First-principles data

HfMoN2 (P-6m2, no. 187), at 3 GPa; GGA-PBE; volume: 11.0 Å³/atom
Sr3V2O5Br2 (I4/mmm, no. 139); MACE-MPA-0 (machine-learned potential) (remark: doubtful: it relaxed to a cell whose proportions differ from the given one's by over 8%; without LO-TO splitting); top optical phonon: 485 cm-1
ordered HfTa0.5Nb0.5C2 (I4/mmm, no. 139); GGA-PBEsol; density of states within about 0.4 eV of the Fermi level: 0.284 states/eV per atom
ordered Sc0.5In0.25Al0.25N (Pmmm, no. 47), -0.75% biaxial strain in the (001) plane; GGA-PBEsol; volume: 10.8 Å³/atom
TiMoN (Imma, no. 74), +0.5% uniaxial strain along [010]; PW91; density of states within about 0.2 eV of the Fermi level: 0.611 states/eV per atom
Mn3Co3AsP2 (P-62m, no. 189), +4.5% shear strain between [1-100] and [11-20]; GGA-PBE; mean distance to the nearest neighbour: 2.291 Å; shortest distance from As to its first shell of neighbours: 2.339 Å; longest distance from As to its first shell of neighbours: 2.493 Å
Eu2Pd4Bi5 (P21/m); PBE+U; volume: 25.5 Å³/atom
SrNi2GaSi (I4mm, no. 107); PET-OMat-S (machine-learned potential); elastic constant C44: 28.37 GPa
FePI (Pmn21), -1% uniaxial strain along [010]; revPBE; energy relative to the unstrained cell: 0.599 meV/atom; uniaxial stress, positive in tension: -0.864 GPa
ordered Ga0.4Al0.6P0.4As0.6 (R3m, no. 160); MACE-MPA-0 (machine-learned potential); shear modulus (Hill average): 38.26 GPa; Young's modulus (Hill average): 99.34 GPa; elastic constant C11: 142.0 GPa; elastic constant C12: 58.61 GPa; elastic constant C13: 46.44 GPa; elastic constant C33: 151.0 GPa
KAgBr2 (P-3m1, no. 164), +1.5% biaxial strain in the (0001) plane, other dimensions held; GGA-PBEsol (remark: without LO-TO splitting); top optical phonon: 141 cm-1
TiPtIr2Si4 (Pm, no. 6), at 10 GPa; LDA; lattice constant a: 5.334 Å; lattice constant b: 3.471 Å; lattice constant c: 6.022 Å; density: 11.02 g/cm³; mean distance to the nearest neighbour: 2.391 Å; mean distance from the Ir site to its 12 nearest neighbours: 2.751 Å
Sn3Si4Ge7 (R3m, no. 160); GGA-PBE; volume: 25.2 Å³/atom
AgLiTaNbO6 (R3, no. 146); GGA-PBE (remark: doubtful: it includes the strain energy of another functional's geometry); energy of formation: -2.23 eV/atom
Pb4Ga (I4/mmm, no. 139); GGA-PBE (remark: without LO-TO splitting); top optical phonon: 63 cm-1
Cr3Si-type triniobium aluminide, -3% biaxial strain in the (001) plane; RPBE; density of states within about 0.2 eV of the Fermi level: 1.182 states/eV per atom
LaBiAl2O6 (R32, no. 155); SCAN; calculated smallest direct gap: 3.100 eV
m-hafnium dioxide, -2% uniaxial strain along [010]; GGA-PBE; longest distance from O to its first shell of neighbours: 2.285 Å; mean transverse strain: 0.766 %
CdHgTe2 (P3m1); LDA; volume: 33.4 Å³/atom
TlNiAsO4 (C2/c, no. 15); PBE+U; net moment: 0.00 μB/atom
Cd2HfSnO6 (C2/m, no. 12); r²SCAN; calculated smallest direct gap: 2.459 eV
ordered CdSe0.5Te0.5 (P3m1, no. 156); GGA-PBE; volume: 32.7 Å³/atom
orthorhombic cadmium metastannate; GGA-PBE (remark: doubtful: it includes the strain energy of another functional's geometry); energy of formation: -1.27 eV/atom
Cr3Zn9Tl (Fmm2, no. 42); GGA-PBE; net moment: 0.19 μB/atom
perite (PbBiO2Cl), -3% biaxial strain in the (100) plane, other dimensions held; GGA-PBEsol; energy relative to the unstrained cell: 17.25 meV/atom; mean in-plane stress, positive in tension: -4.896 GPa
Ti6C5N (C2/m); LDA; density of states within about 0.4 eV of the Fermi level: 0.199 states/eV per atom
ordered PbS0.5Se0.5 (R-3m, no. 166); GGA-PBE; density: 7.661 g/cm³; mean distance to the nearest neighbour: 3.035 Å; lattice constant a: 4.318 Å; lattice constant c: 21.16 Å; shortest distance from Pb to another atom: 3.015 Å
ZrVN2 (P4/mmm, no. 123); GGA-PBE (remark: not the ground state); longitudinal speed of sound in a polycrystal: 8.000 km/s; transverse speed of sound in a polycrystal: 4.632 km/s; elastic Debye temperature: 692.3 K
ZrNb3Si2Ge2 (Pmm2, no. 25), +1.6% biaxial strain in the (001) plane, other dimensions held; GGA-PBEsol (remark: doubtful); energy relative to the unstrained cell: 11.05 meV/atom
BaPd2Sb2 (P4/mmm, no. 123), +1% biaxial strain in the (001) plane; GGA-PBEsol; lattice constant a: 4.543 Å; lattice constant c: 6.046 Å; density: 7.901 g/cm³; mean distance to the nearest neighbour: 2.882 Å; shortest distance from Sb to its first shell of neighbours: 2.712 Å; longest distance from Sb to its first shell of neighbours: 3.083 Å
Cr3MnSi4 (R3, no. 146), +0.8% biaxial strain in the (0001) plane; LAK (remark: doubtful); largest spin moment on one atom: 2.098 μB
cubic SrVO3 (Pm-3m); GGA-PBE (remark: doubtful); net moment: 0.07 μB/atom